Calculated properties

crystal; space group; functional; remark; DOS within ~0.4 eV of EF [states/eV per atom]
IrPtRh2Ni2Al6; I4mm, #107; DFT (LDA); doubtful: the average over energy may be far from the value at the Fermi level itself, and can even change the other way; 0.382